First-principles data

## Mn3Co2IrSi6 (C2/m)
DFT (LDA) results
density of electronic states g(E) within roughly 0.4 eV on either side of the Fermi level: 0.419 states/eV per atom

## La2Pd4InAl3 (C222), neutral Pd vacancy (site 2 of 3), 30-atom cell, from the pure elements
DFT (r2SCAN) results
defect formation energy: 1.71 eV

## Co3CuAu5In6 (Cm), long dopant–dopant distance
DFT (PBEsol) results
remark: doubtful
net μ_spin per cell: 4.98 μ_B

## Y2ScIn2 (P4/mbm), (101) slab, slab thickness = 7.6 Å
DFT (r2SCAN) results
average nearest-neighbor distance: 3.018 Å
extent of the slab's atomic coordinates along the surface normal: 6.410 Å
shortest interatomic contact: 2.868 Å